Simulation summary

| crystal | space group | case | method | result |
|---|---|---|---|---|
| CdCu2GeSe2Te2 | C2 | - | mBJ | hole eff. mass (directional harmonic avg.) 0.283 m₀ |
| AgSe3Sn2 | C2/c | - | DFT (PBEsol) | volume 23.6 Å3/atom |
| In2GaAlS4 | I-4 | - | hybrid DFT (HSE06) | unit-cell edge length a 6.904 angstrom; c-axis length 8.417 angstrom; ρ 3.763 g cm⁻³; average nearest-neighbor distance 2.485 angstrom |
| SnTe2 | P6_3mc | -1.5% uniaxial strain along [0001] | rev-vdW-DF2 | N(E) within ~0.2 eV of EF 0.585 states/eV per atom; strain-induced change in total energy 0.910 meV per atom; axial stress under uniaxial loading (tensile positive) -0.651 GPa |
| Se3SiYb4 | P2/c | - | DFT (r2SCAN) | ρ 8.022 g cm⁻³; average nearest-neighbor distance 2.888 angstrom; unit-cell edge length a 7.241 angstrom; lattice parameter b 8.246 angstrom; c-axis length 7.031 angstrom; ∠(a, c) of the conventional cell 109.3 ° |
| AsFe2I | R3m | - | MACE-MPA-0 (machine-learned potential) | volume 23.3 Å3/atom |
| AlGa2InMn2 | Pmm2 | Pmm2 order with 0% unlike pairs | PET-OMat-S (machine-learned potential) | total-energy difference E − E(ordered Amm2) -3.489 meV per atom |
| Au4CaPt2 | I4/mmm | +1.2% uniaxial strain along [110] | hybrid DFT (HSE06) | volume 18.7 Å3/atom |